Calculated properties

Task: estimate the DFT (PBEsol) result for S transport along the Σ5 (001) twist grain boundary in fcc Rh (remark: the same calculation in r2SCAN missed its lab check).
Answer: segregation energy from its most stable site in bulk Rh (negative if bound) -1.33 eV

Q: What does r2SCAN meta-GGA give for a substitutional C impurity at the O site complexed with a substitutional Fe impurity at the Ga site in β-gallium(III) oxide (in its lowest form at each charge) (remark: the pair may not be bound; not checked against measurements)?
A: The relaxation volume (charge 0) is 6.9 Å³.

Task: estimate the HSE06 (relaxed in HSE06) result for a substitutional fluorine impurity (F_O) in amorphous InGaZnO4 prepared by melt quenching at 3 K/ps (at an O site originally bonded to Ga at 1.85 Å, Zn at 1.97 Å, Zn at 2.14 Å, In at 2.21 Å) (remark: a learned potential made the glass; not checked against measurements; one site in one model).
Answer: Fermi level, counted upwards from the conduction band minimum, at which the ion takes two electrons and parts into a neutral O vacancy and a distant ion (charge +1) 0.69 eV

Q: What does HSE06 hybrid DFT give for a substitutional Ir impurity at the In site in bixbyite indium(III) oxide (charge +2, spin 1, on the In site with 6 O at a mean 2.18 Å, about Ci symmetry, nucleus: Ir with 6 O at 1.90 to 2.02 Å, part of the defect and with the most spin) (remark: transition-metal guests' couplings missed their lab check; much of the isotropic part may be the PAW potential's error; the PAW potential made test molecules' isotropic parts too large; the orbital term is left out, and may be large; the isotropic part lacks core polarization; in a test radical the isotropic part was over 25% off the all-electron value)?
A: The isotropic ¹⁹³Ir hyperfine coupling a is -71.9 MHz.